Relaxed structures from a DFT study of atomic Cl adsorbed on Si-terminated CoSi2(111) precovered with 3.4 acac per nm²

They can include metastable forms and reference structures, such as a clean host or a free molecule. Learned potentials proposed many of the starting structures, and made any amorphous part.

A slab (C25Co48H35O10Si96), relaxed in rev-vdW-DF2 with the first 72 atoms held:
214
Lattice="13.1029 0 0 -6.5515 11.3475 0 0 0 30" pbc="T T F"
Si 4.368 0 6
Si 10.919 0 6
Si 1.092 1.891 6
Si 7.643 1.891 6
Si -2.184 3.783 6
Si 4.368 3.783 6
Si 1.092 5.674 6
Si 7.643 5.674 6
Si -2.184 7.565 6
Si 4.368 7.565 6
Si -5.46 9.456 6
Si 1.092 9.456 6
Co 2.184 0 6.772
Co 8.735 0 6.772
Co -1.092 1.891 6.772
Co 5.46 1.891 6.772
Co 2.184 3.783 6.772
Co 8.735 3.783 6.772
Co -1.092 5.674 6.772
Co 5.459 5.674 6.772
Co -4.368 7.565 6.772
Co 2.184 7.565 6.772
Co -1.092 9.456 6.772
Co 5.459 9.456 6.772
Si 0 0 7.544
Si 6.551 0 7.544
Si 3.276 1.891 7.544
Si 9.827 1.891 7.544
Si 0 3.783 7.544
Si 6.551 3.783 7.544
Si -3.276 5.674 7.544
Si 3.276 5.674 7.544
Si 0 7.565 7.544
Si 6.551 7.565 7.544
Si -3.276 9.456 7.544
Si 3.276 9.456 7.544
Si 2.184 0 9.088
Si 8.735 0 9.088
Si -1.092 1.891 9.088
Si 5.46 1.891 9.088
Si 2.184 3.783 9.088
Si 8.735 3.783 9.088
Si -1.092 5.674 9.088
Si 5.459 5.674 9.088
Si -4.368 7.565 9.088
Si 2.184 7.565 9.088
Si -1.092 9.456 9.088
Si 5.459 9.456 9.088
Co 0 0 9.861
Co 6.551 0 9.861
Co 3.276 1.891 9.861
Co 9.827 1.891 9.861
Co 0 3.783 9.861
Co 6.551 3.783 9.861
Co -3.276 5.674 9.861
Co 3.276 5.674 9.861
Co 0 7.565 9.861
Co 6.551 7.565 9.861
Co -3.276 9.456 9.861
Co 3.276 9.456 9.861
Si 4.368 0 10.633
Si 10.919 0 10.633
Si 1.092 1.891 10.633
Si 7.643 1.891 10.633
Si -2.184 3.783 10.633
Si 4.368 3.783 10.633
Si 1.092 5.674 10.633
Si 7.643 5.674 10.633
Si -2.184 7.565 10.633
Si 4.368 7.565 10.633
Si -5.46 9.456 10.633
Si 1.092 9.456 10.633
Si 6.552 0.027 12.142
Si 3.281 1.898 12.142
Si 9.852 1.88 12.138
Si 0.021 3.783 12.128
Si 6.541 3.767 12.128
Si -3.271 5.711 12.136
Si 3.276 5.663 12.127
Si -0.012 7.593 12.135
Si 6.565 7.601 12.164
Si -3.302 9.471 12.156
Si 3.303 9.485 12.158
Si -6.534 11.336 12.163
Co 7.645 5.694 12.914
Co 4.375 7.574 12.922
Co 4.365 0.031 13.036
Co 1.116 1.911 13.048
Co 7.661 1.91 13.02
Co -2.151 3.81 12.976
Co 4.385 3.801 13.016
Co 1.106 5.713 12.981
Co -2.204 7.614 13.042
Co 1.111 9.5 12.973
Co 10.96 0 13.074
Co 7.642 9.457 13.118
Si 2.192 3.803 13.534
Si 8.746 3.811 13.451
Si -1.089 5.704 13.476
Si 5.462 5.685 13.523
Si 2.197 7.585 13.506
Si -1.085 9.479 13.539
Si 8.752 0.013 13.566
Si -1.075 1.904 13.552
Si 5.465 1.897 13.572
Si -4.37 11.345 13.605
Si 8.699 7.522 13.665
Si 5.445 9.4 13.68
Si 10.509 3.115 15.188
Si 0.699 5.045 15.209
Si 7.289 5.088 15.19
Si 4.03 6.984 15.193
Si 0.738 8.845 15.205
Si 0.722 1.24 15.314
Si 7.246 1.22 15.283
Si 3.994 3.151 15.265
Si -2.558 6.909 15.29
Si -2.543 10.689 15.296
Si 4.02 10.7 15.321
Si 7.29 8.802 15.399
Co 8.309 3.119 15.511
Co -1.506 4.98 15.528
Co 1.795 6.933 15.642
Co 5.053 1.234 15.719
Co 11.628 1.257 15.7
Co 1.783 3.146 15.661
Co 5.083 5.037 15.68
Co -1.438 8.775 15.672
Co 1.829 10.7 15.711
Co -4.73 10.685 15.775
Co 8.389 6.893 15.92
Co 5.101 8.812 15.928
Si 6.229 3.121 16.547
Si 9.46 4.927 16.529
Si 2.851 5.072 16.512
Si -0.38 6.866 16.514
Si 2.884 8.806 16.542
Si 2.846 1.3 16.618
Si 9.432 1.291 16.552
Si -0.409 3.176 16.567
Si 6.181 6.884 16.611
Si -0.325 10.645 16.597
Si -3.53 8.753 16.672
Si 6.119 10.784 16.689
H 4.139 3.442 17.939
H -2.33 11.096 17.909
H -4.857 10.379 17.971
O 9.624 4.25 18.107
O 9.257 1.555 18.236
O -0.565 6.29 18.153
O 6.528 3.074 18.346
O -0.425 3.484 18.258
O 2.671 5.35 18.28
O 2.599 1.439 18.423
O -0.033 10.584 18.372
O -3.223 8.653 18.458
O 5.948 10.805 18.469
C 4.456 3.988 18.828
C 4.457 0.148 18.895
C -5.076 9.926 18.969
C 5.756 3.682 19.222
C 3.61 5.034 19.155
H 1.367 7.872 19.212
C 3.474 1.033 19.328
C 0.017 6.242 19.323
C 6.71 10.068 19.293
C -0.806 11.168 19.279
C 9.656 4.225 19.401
C -4.005 9.144 19.398
C 9.623 1.724 19.476
C -0.121 3.735 19.498
H 10.871 0.066 19.808
H -2.614 6.146 19.814
H 8.728 6.095 19.762
H -0.248 8.31 19.765
H 0.61 1.772 19.866
C 0.53 7.535 19.857
H 5.115 8.825 19.938
C 0.109 5.025 20.006
H 3.775 6.987 19.976
H 2.611 11.051 20.001
C 9.718 2.988 20.067
C 9.618 5.538 20.105
C 9.928 0.464 20.216
C 3.683 5.948 20.332
C -0.013 2.525 20.371
C 5.976 9.353 20.38
H 7.037 1.026 20.481
H -1.013 2.08 20.493
C 6.392 4.033 20.527
H 6.685 5.099 20.533
C 6.422 0.113 20.576
C 3.255 1.552 20.71
H 2.903 2.592 20.672
H 7.305 3.441 20.662
C -3.598 8.881 20.81
H 0.554 10.635 20.823
H 2.738 5.886 20.896
H 0.877 7.46 20.896
H 6.626 8.63 20.89
H -2.506 8.756 20.866
H 0.441 5.072 21.045
H 4.512 5.715 21.005
H 9.882 3.017 21.146
H 5.58 10.059 21.128
H 2.473 0.949 21.207
H 9.594 5.424 21.198
H -4.055 7.954 21.195
H 10.025 0.62 21.3
H 4.165 1.497 21.318
H 5.712 0.245 21.4
H 0.396 2.761 21.362
H 5.705 3.868 21.37
H -3.912 9.706 21.465
